Computed values

r²SCAN+rVV10 predicts that CuZrF6·4H2O (P21/c) has a pressure derivative of the band gap of -29.7 meV/GPa, a calculated bandgap volume deformation potential αV of 0.57 eV, a calculated volume deformation potential of the minimum direct band gap of 0.50 eV, a logarithmic volume derivative of the magnetic moment of -0.01 and a bulk modulus B of 19.1 GPa.
r²SCAN gives Zn2RbAsH2 (Cmcm) an electron effective mass along c of 0.20 mₑ and an electron effective mass along a of 1.2 mₑ.
HSE gives GaTbTeO6 (P312) (remark: 4f levels left out) a calculated Eg (direct) of 5.41 eV, a calculated electronic band gap Eg with SOC included of 5.18 eV and a calculated lowest direct bandgap including spin-orbit interaction of 5.39 eV.
In experiments on CdGeAs2 (I-42d), the band gap is 0.52 eV (298 K) and the band gap is 0.53 eV (chalcopyrite, 298 K). HSE gives chalcopyrite cadmium germanium arsenide a calculated Eg (direct) of 0.52 eV, a calculated electronic band gap Eg with SOC included of 0.46 eV and a calculated lowest direct bandgap including spin-orbit interaction of 0.46 eV.
r²SCAN predicts that SrSc2Se4O12 (P-1) has a formation enthalpy of -1.98 eV atom⁻¹.
HSE predicts that Rb3Li2VF8 (P-3m1) has a calculated Eg of 3.65 eV.
r²SCAN predicts that Al2VNb (I4/mmm) has a worst-axis resistivity scaling figure of merit ρ0 × λ of 20.3 ×10⁻¹⁶ Ω m².
r²SCAN gives CoZr3Si2 (Pnma) a net magnetization of 0.00 μ_B/atom.